zinc blende aluminum monophosphide, (001)-plane biaxial strain: +3%, cell clamped out of plane
functional: TPSS
hole mass (harmonic mean over directions): 0.344 m_e
energy relative to the unstrained cell: 20.86 meV/atom
mean in-plane stress, positive in tension: 5.132 GPa

rock salt strontium monosulfide, under uniaxial strain of -0.5% in the [001] direction
functional: LAK
hole mass (harmonic mean over directions): 0.604 m_e
energy relative to the unstrained cell: 0.336 meV/atom
uniaxial stress, positive in tension: -0.601 GPa

villiaumite (sodium fluoride), under uniaxial strain of -2% in the [110] direction
functional: PBE+D3
hole mass (harmonic mean over directions): 2.369 m_e
energy relative to the unstrained cell: 1.086 meV/atom
uniaxial stress, positive in tension: -1.380 GPa

half-Heusler TiNiGe, at a pressure of 12 GPa
functional: AM05
hole mass (harmonic mean over directions): 0.879 m_e

rock salt calcium monoselenide
functional: GGA-PBEsol
hole mass (harmonic mean over directions): 0.377 m_e

rock salt strontium monoxide (space group Fm-3m, cubic), under biaxial strain of +2.25% in the (001) plane
functional: GLLB-SC
remark: doubtful
hole mass (harmonic mean over directions): 1.143 m_e

antifluorite disodium selenide (space group Fm-3m, cubic), at a pressure of 2 GPa
functional: LDA
remark: doubtful
hole mass (harmonic mean over directions): 0.701 m_e

Sr4Se3S (space group Pm-3m, cubic)
functional: GGA-PBEsol
hole mass (harmonic mean over directions): 0.415 m_e
shear modulus (Hill average): 30.45 GPa
Young's modulus (Hill average): 75.16 GPa
highest zone-centre vibration of the computed cell: 165.1 cm⁻¹
energy of mixing from SrS and SrSe in the Fm-3m structure: 10.31 meV/atom
Poisson's ratio (Hill average): 0.234